Calculated properties

r2SCAN run on Y5Ge3 (P6_3/mcm), substitutional K impurity at the Y site (KY) (8-fold site), 1 in 20 finished: density of states N(E) averaged over approximately E_F ± 0.4 eV = 0.452 states/eV per atom
HSE06 run on MoSi2-type Au2Al, substitutional Ni impurity at the Al site (NiAl), 1 in 9 finished: density of states N(E) averaged over approximately E_F ± 0.4 eV = 0.229 states/eV per atom
r2SCAN run on Ti4CoNi3 (Amm2) finished: density of states N(E) averaged over approximately E_F ± 0.4 eV = 0.805 states/eV per atom
N12 run on Sr2Au3CuGa4 (C222), Hg substituting for Ga (site 1 of 3), 1 in 12 finished: density of states N(E) averaged over approximately E_F ± 0.4 eV = 0.448 states/eV per atom
PBEsol run on Cu3Al (P3m1), substitutional Ga impurity at the Al site (GaAl) (site 1 of 2), 12.5% Ga (remark: doubtful: the k-mesh, or the interpolation on it, may be too coarse) finished: density of states N(E) averaged over approximately E_F ± 0.4 eV = 0.295 states/eV per atom
r2SCAN-L run on Cu2GeTe3 (Cm) (remark: doubtful: the average over energy may be far from the value at the Fermi level itself, and can even change the other way) finished: density of states N(E) averaged over approximately E_F ± 0.4 eV = 0.228 states/eV per atom
vdW-DF2 run on Sc8Ni6InSn (P2/m) finished: density of states N(E) averaged over approximately E_F ± 0.4 eV = 0.737 states/eV per atom
PBEsol run on RuCo (P3m1), substitutional Ir impurity at the Co site (IrCo) (site 3 of 5), 6.67% Ir finished: density of states N(E) averaged over approximately E_F ± 0.4 eV = 1.109 states/eV per atom, degree of spin polarisation around E_F = -4.78 %, total spin moment m_s of the cell = 16.45 μ_B, maximum local spin moment = 1.462 μ_B